DFT results

compound & space group & system & functional & lowest zone-centre optic mode frequency (negative when imaginary) [1/cm] \\
\hline
Ni2SnO4 & Fd-3m & on the lattice of Ni2GeO4 & SevenNet-l3i5 (machine-learned potential) & 117.4 \\
Li$_2$ZnThTe$_4$ & P2/m, #10 & - & CAM-B3LYP & -111.3 \\